Formula & System & Method & Remark & ²⁷Al principal hyperfine constant A$_{ii}$ (smallest in magnitude) [MHz] & Aluminum-27 A-tensor principal value ranked second by magnitude [MHz] & Aluminum-27 A-tensor principal value with the largest magnitude [MHz] \\
\hline
AlN & (V$_{Al}$–Zn$_{Al}$) defect complex, charge 0, spin 1, about Cs symmetry, nucleus: Al with 4 N at 1.87 to 1.88 Å, 5.11 Å from the atom with the most spin, mean of 2 alike & HSE06 & the ground state is unsure; may be spin-contaminated; the isotropic part lacks core polarization & -13.2 & -14.8 & -15.6 \\
alpha-Al$_{2}$O$_{3}$ & Tc$_{Al}$, charge +3, spin 1/2, about C1 symmetry, nucleus: Al with 6 O at 1.84 to 1.95 Å, 3.35 Å from the atom with the most spin & HSE06 & the isotropic part lacks core polarization & 6.42 & 6.70 & 11.2 \\